Calculated properties

Boltzmann equation in r²SCAN+rVV10 gives NdOBr [P4/nmm] (temperature: 300) a mean κ_lat at T = 300 K obtained by solving the phonon Boltzmann equation with r2SCAN force constants of 5.86 W m-1 K-1, a r2SCAN BTE phonon thermal conductivity κph in the direction of poorest heat conduction at 300 K of 2.00 W m-1 K-1, a r2SCAN+rVV10 anisotropy ratio (max/min) of the lattice thermal conductivity at 300 K of 3.9, a mode-averaged phonon linewidth normalized by frequency at 300 K in r2SCAN with van der Waals corrections of 1.3 % and a ratio of coherence conductivity κc to total lattice thermal conductivity κL at 300 K (BTE with the r2SCAN functional) of 2 %.

DFT (r2SCAN) gives SrPmAlO4 [I4mm] a crystal density of 6.29 g/cc and a ΔE vs. competing phases of -17 meV/atom.

Boltzmann equation in PET-MAD (on a structure that the potential relaxed and DFT didn't) predicts that Li2CaGeO4 [I-42m] (temperature: 300) has a direction-averaged lattice thermal conductivity at 300 K from the phonon BTE with a machine-learning interatomic potential of 8.70 W m-1 K-1, a κL along the highest-κL direction (BTE, MLIP, 300 K) of 10.00 W m-1 K-1, a lowest directional lattice thermal conductivity at 300 K from the Boltzmann transport equation with a machine-learning interatomic potential of 6.00 W m-1 K-1, a MLIP-based Boltzmann-transport lattice thermal conductivity anisotropy (highest/lowest direction) at 300 K of 1.68, a Tr(κL)/3 of the isotope-pure crystal at 300 K from the phonon Boltzmann equation with an ML interatomic potential of 8.90 W m-1 K-1 and a MLIP-BTE average phonon linewidth normalized by frequency at 300 K of 1.8 %.

DFT (PBEsol) gives Au2Ga2Te [I4/mmm] (wavelength: 633, thickness: 10) a smallest principal plasma frequency ħω_p of 4.38 eV, a ratio of the two largest principal plasma energies (smaller/larger) of 1, a power reflection coefficient at 633 nm of 68 %, a LSPR quality factor −ε′/ε″ (λ = 633 nm) of 0.49, a CIELAB lightness of 86 and a colour coordinate a* of -1.

r²SCAN, of the electrons alone, at long wavelengths gives cubic K2Sn2O3 a Δn of 0.000 and a real part of the refractive index of 2.177.

DFT (r2SCAN) predicts that Cs2S2O7 [C2] has a crystal density of 2.92 g/cc, a ΔE vs. competing phases of 19 meV/atom and an atomization energy per atom of 4.26 eV per atom.

DFT (r2SCAN) predicts that KAg6BiO8 [Pm-3] has a cell volume per atom of 14 A^3/atom.

PET-OMat, Reuss's bound at 300 K (on a structure that the potential relaxed and DFT didn't) gives HfTi2N [Cmmm] a KR (300 K, MLIP) of 135 GPa.

r²SCAN with independent particles and r²SCAN's gap predicts that PbMoO4 [I41/amd] (gap: own, wavelength: 589, thickness: 500) has an ion-clamped dielectric constant within the independent-particle approximation (IPA) of 4.80.

DFT (r2SCAN) predicts that MgCdS2 [P3m1] has a crystal density of 3.47 g/cc and an atomization energy per atom of 3.40 eV per atom.

DFT (r2SCAN) predicts that ScTiN2 [I4_1/amd] has a formation enthalpy of -2.0 eV per atom.

hybrid DFT (HSE06) predicts that elpasolite Rb2NaInF6 has a formation enthalpy of -2.9 eV per atom.

r²SCAN+rVV10 gives Ba2H2Te [P-3m1] a formation enthalpy of -1.2 eV per atom.

hybrid DFT (HSE06) predicts that RbNaSiO3 [P2_1] has a calculated lowest direct bandgap of 5.70 eV.

r²SCAN with independent particles and HSE06's gap, at 150 nm predicts that CsAsF6 [R-3] (gap: HSE06, wavelength: 150, thickness: 500) has a refractive index n at 150 nm (below the direct band gap) of 1.60 and an optical birefringence at λ = 150 nm (provided ħω is below the direct bandgap) of 0.002.

a constant relaxation time in PBEsol with spin-orbit coupling predicts that alpha-GaGeTe (temperature: 600, doping: 20) has a S (n-type, 10²⁰ cm⁻³, 600 K, constant τ) of -157 uV/K and a S (p-type, 10²⁰ cm⁻³, 600 K, constant τ) of 95 uV/K.

DFT (r2SCAN) gives CsBaSn4 [F-43m] a cell volume per atom of 33 A^3/atom.

DFT (r2SCAN) predicts that P2S [Imm2] has a cell volume per atom of 25 A^3/atom.

PBEsol, for the best-conducting or the mean polarisation gives MgAgCd [I4mm] (wavelength: 350, thickness: 10) an energy of the lowest-lying plasmon mode for the most conducting or the mean polarization of 8.31 eV.

DFT (r2SCAN) gives ThSbTe [P4/nmm] a r2SCAN resistivity of a square wire of width 8 nm at 300 K of 41.4 micro-ohm cm.

DFT (r2SCAN) gives Ba2LuPaO6 [Fm-3m] a cell volume per atom of 17 A^3/atom.

a learned potential, harmonic, on a structure that the potential relaxed and DFT didn't gives GdIrH3 [Cmcm] (element: H) a lowest Γ-point optical phonon frequency from a machine-learned potential (negative if imaginary) of 95 cm⁻¹, a highest Γ-point phonon frequency without LO-TO splitting (machine-learning potential) of 1831 cm⁻¹, a phonon ω_min over cell-doubling q (ML potential, < 0 if imaginary) of -743 cm⁻¹, a largest imaginary phonon frequency from a machine-learning potential (given as negative, 0 if none) of -743 cm⁻¹ and a highest phonon frequency from a machine-learned interatomic potential of 1835 cm⁻¹.

DFT (r2SCAN) gives SrNiIn2 [Cmcm] a crystal density of 6.65 g/cc, a ΔE vs. competing phases of 52 meV/atom, an atomization energy per atom of 3.23 eV per atom and a DOS at EF of 0.47 per eV per atom.

DFT (PBEsol) gives PbBi2Te2 [P-3m1] (wavelength: 350, thickness: 10) (remark: only rough, in a semimetal) a ratio of the two largest principal plasma energies (smaller/larger) of 1.

DFT (r2SCAN) gives MgAl2S4 [Fd-3m] a magnetic moment per atom of 0.0 μ_B/atom.

DFT (r2SCAN) predicts that Li2C2 [Immm] has a magnetic moment per atom of 0.0 μ_B/atom.

DFT (r2SCAN) gives ScRhH [Pmma] a r2SCAN plasma frequency of 5.45 eV, a r2SCAN resistivity of a square wire of width 8 nm at 300 K of 19.3 micro-ohm cm, a phonon-limited resistivity at 77 K from the Ziman formula (r2SCAN) of 1.65 micro-ohm cm, a r2SCAN relative temperature coefficient of the electron-phonon resistivity, d(ln ρ)/dT, at 300 K of 0.415 % per K, a Drude mean free time of electrons at 300 K from the r2SCAN functional of 15.0 fs and a ρ_max/ρ_min over crystal directions of 1.56.

DFT (r2SCAN) gives KLaO2 [Fd-3m] a calculated band gap Eg of 3.8 eV.

phonons alone in PBEsol, at 300 K predicts that Y2RuIn [P4/mmm] has an electron mean free path at 300 K of 8.6 nm.

isotropic Eliashberg theory in PBEsol gives SrAu2 [Imma] a superconducting Tc within the isotropic approximation to Eliashberg theory of 0.0 K.

r²SCAN+rVV10 gives Ba(N3)Cl [P2_1/m] a crystal density of 3.76 g/cc, a ΔE vs. competing phases of 4 meV/atom and an atomization energy per atom of 4.73 eV per atom.

r²SCAN+rVV10 predicts that TlPbBr2Cl [Cmcm] has a crystal density of 6.18 g/cc, a ΔE vs. competing phases of 19 meV/atom and an atomization energy per atom of 3.08 eV per atom.